DFT results

amorphous SiO2 with 4.1 OH per nm², (dimethylamino)dimethyl(3,3,3-trifluoropropyl)silane adsorbed, 1.45 nm² cell
functional: transition-state theory on HSE06-D3(BJ)//r²SCAN+rVV10
remark: not checked against measurements; one patch of a glass that a learned potential made; the slab has a lower form
Arrhenius activation energy of molecular desorption (250 °C): 1.15 eV
log10 of the rate constant of molecular desorption in s⁻¹ (150 °C): 5.8
log10 of the rate constant of molecular desorption in s⁻¹ (250 °C): 8.4
log10 of the rate constant of molecular desorption in s⁻¹ (350 °C): 10.2
log10 of the rate constant of molecular desorption in s⁻¹ (450 °C): 11.4